Computed values

We ran r2SCAN on GdScGe (I4/mmm) and found that its ρλ product along the least favorable axis is 71.7 ×10⁻¹⁶ Ω m² and its spin polarization of the current is 69 %. We ran r2SCAN on Li4Pt2CdZn (P-4m2) and found that its ρλ product along the least favorable axis is 13.3 ×10⁻¹⁶ Ω m². When Zr3Co4Ga2 (C2/m) is calculated with r2SCAN, the ρλ product along the least favorable axis is 41.6 ×10⁻¹⁶ Ω m². When La4NiZn3 (P4/mmm) is calculated with r2SCAN, the ρλ product along the least favorable axis is 23.8 ×10⁻¹⁶ Ω m². We ran r2SCAN+rVV10 on AuMnSe<sub>2</sub> (#72) and found that its ρλ product along the least favorable axis is 490 ×10⁻¹⁶ Ω m². When LaSe<sub>4</sub>Sr<sub>2</sub>Y (#10) is calculated with r2SCAN+rVV10, the ρλ product along the least favorable axis is 27.5 ×10⁻¹⁶ Ω m². We ran r2SCAN on Mn<sub>4</sub>Rh<sub>5</sub>Zn (#123) and found that its ρλ product along the least favorable axis is 97.1 ×10⁻¹⁶ Ω m². We ran r2SCAN on Au<sub>3</sub>Ca<sub>5</sub> (#140) and found that its ρλ product along the least favorable axis is 26.2 ×10⁻¹⁶ Ω m². We ran r2SCAN on GaGe<sub>7</sub>Hf<sub>4</sub> (#119) and found that its ρλ product along the least favorable axis is 68.7 ×10⁻¹⁶ Ω m². When ordered Sr<sub>0.5</sub>Ca<sub>0.5</sub>Mg<sub>2</sub>Pt (#38) is calculated with r2SCAN, the ρλ product along the least favorable axis is 26.1 ×10⁻¹⁶ Ω m². We ran r2SCAN on MgCoGe (Pnma) and found that its ρλ product along the least favorable axis is 51.9 ×10⁻¹⁶ Ω m². We ran r2SCAN on CoMnP<sub>2</sub>Sr (#119) and found that its ρλ product along the least favorable axis is 27.7 ×10⁻¹⁶ Ω m² and its spin polarization of the current is 89 %.